Calculated properties

When InGaS3 [C2/m] (-1% biaxial strain in the (100) plane) is calculated with PET-OMat-S (machine-learned potential), the energy relative to the unstrained cell is 0.799 meV/atom and the mean in-plane stress, positive in tension is -0.461 GPa. When layered lithium cobalt dioxide [R-3m, rhombohedral] ((0001) plane strained biaxially by +3%) is calculated with r2SCAN, the energy relative to the unstrained cell is 19.97 meV/atom and the mean in-plane stress, positive in tension is 12.91 GPa. When Y6InGaN8 [C2/m] (+1.6% uniaxial strain along [010], other dimensions held) is calculated with MACE-MPA-0 (machine-learned potential), the energy relative to the unstrained cell is 2.835 meV/atom and the uniaxial stress, positive in tension is 4.004 GPa. We ran MACE-MPA-0 (machine-learned potential) on Ni3Au3Sn2 [R-3m, rhombohedral] ((10-10) plane strained biaxially by +2%) and found that its energy relative to the unstrained cell is 3.583 meV/atom and its mean in-plane stress, positive in tension is 1.775 GPa. We ran MACE-MPA-0 (machine-learned potential) on InAlSb2 [Cm] (+1% uniaxial strain along [001]) and found that its energy relative to the unstrained cell is 0.509 meV/atom and its uniaxial stress, positive in tension is 0.501 GPa. We ran PET-OMat-S (machine-learned potential) on Ti3SiO8 [C2/m, monoclinic] ((001)-plane biaxial strain: +1.6%, cell clamped out of plane) and found that its energy relative to the unstrained cell is 8.178 meV/atom and its mean in-plane stress, positive in tension is 7.965 GPa. We ran LDA on Al2CS [R3m, rhombohedral] (under uniaxial strain of +2% in the [11-20] direction) and found that its energy relative to the unstrained cell is 3.319 meV/atom and its uniaxial stress, positive in tension is 3.717 GPa. We ran PBEsol on MgTiGeO5 [Amm2] (+2.4% biaxial strain in the (010) plane, other dimensions held) and found that its energy relative to the unstrained cell is 14.23 meV/atom and its mean in-plane stress, positive in tension is 8.154 GPa. We ran MACE-MPA-0 (machine-learned potential) on TiSnPt2S8 [C2/m] (+3.6% biaxial strain in the (001) plane) and found that its energy relative to the unstrained cell is 12.57 meV/atom and its mean in-plane stress, positive in tension is 2.526 GPa. When BST 50/50 [R3m, rhombohedral] ((0001) plane strained biaxially by +1%) is calculated with rigid-ion Morse (force field) (remark: doubtful), the energy relative to the unstrained cell is 2.872 meV/atom and the mean in-plane stress, positive in tension is 3.619 GPa. When SnZnSeTe [Pm, monoclinic] ((001) plane strained biaxially by -1%) is calculated with PET-OMat-S (machine-learned potential), the energy relative to the unstrained cell is 0.972 meV/atom and the mean in-plane stress, positive in tension is -0.512 GPa. When Mg3ZnO4 [R-3m, rhombohedral] ((10-10) plane strained biaxially by -0.75%) is calculated with PET-OMat-S+D3(BJ) (machine-learned potential), the energy relative to the unstrained cell is 1.188 meV/atom and the mean in-plane stress, positive in tension is -2.740 GPa. We ran MACE-MPA-0 (machine-learned potential) on InGa5N4As2 [Cm, monoclinic] (uniaxial [010] strain of +3%, laterally clamped) and found that its energy relative to the unstrained cell is 5.143 meV/atom and its uniaxial stress, positive in tension is 3.429 GPa. We ran PET-OMAD-S+D3(BJ) (machine-learned potential) on Bi2O3 [Fd-3m] (+1% biaxial strain in the (111) plane, other dimensions held) and found that its energy relative to the unstrained cell is 1.097 meV/atom and its mean in-plane stress, positive in tension is 1.019 GPa. We ran MACE-MPA-0 (machine-learned potential) on Ba2TiTaO6 [P4/mmm] (-1% biaxial strain in the (001) plane) and found that its energy relative to the unstrained cell is 2.762 meV/atom and its mean in-plane stress, positive in tension is -3.257 GPa. When scheelite-type yttrium chromate(V) ((001)-plane biaxial strain: +2%, cell clamped out of plane) is calculated with PET-OMat-S (machine-learned potential), the energy relative to the unstrained cell is 10.04 meV/atom and the mean in-plane stress, positive in tension is 6.304 GPa. When Zn2InAl3O8 [R-3m] (+1.2% shear strain between [1-100] and [0001]) is calculated with PBEsol, the energy relative to the unstrained cell is 0.360 meV/atom and the shear stress is 0.946 GPa. We ran CHGNet 0.3.0 (machine-learned potential) on FeRu [Pm-3m, cubic] ((001) plane strained biaxially by +1%) and found that its energy relative to the unstrained cell is -0.352 meV/atom and its mean in-plane stress, positive in tension is -0.366 GPa. When Hf3Al3C5 [P63/mmc, hexagonal] ((0001) plane strained biaxially by -0.5%) is calculated with PET-MAD-S 1.6 (machine-learned potential), the energy relative to the unstrained cell is 0.830 meV/atom and the mean in-plane stress, positive in tension is -2.340 GPa. We ran PBEsol on Cd3MgZn2O6 [P31m, trigonal] (under uniaxial strain of -0.5% in the [11-20] direction) and found that its energy relative to the unstrained cell is 0.089 meV/atom and its uniaxial stress, positive in tension is -0.374 GPa. We ran PBEsol on 2H-silver aluminium oxide ((0001) plane strained biaxially by +4.5%) and found that its energy relative to the unstrained cell is 43.96 meV/atom and its mean in-plane stress, positive in tension is 13.29 GPa. We ran SevenNet-l3i5 (machine-learned potential) on Ni9Al2Ge [P4/mmm, tetragonal] ((100) plane strained biaxially by +0.75%) and found that its energy relative to the unstrained cell is 0.781 meV/atom and its mean in-plane stress, positive in tension is 1.453 GPa. We ran TPSS on AcN [P63mc] (+1.5% biaxial strain in the (0001) plane, other dimensions held) and found that its energy relative to the unstrained cell is 6.409 meV/atom and its mean in-plane stress, positive in tension is 2.733 GPa. We ran r2SCAN on 2H-SiGe (uniaxial [0001] strain of -3.6%, laterally clamped) and found that its energy relative to the unstrained cell is 18.88 meV/atom and its uniaxial stress, positive in tension is -8.137 GPa.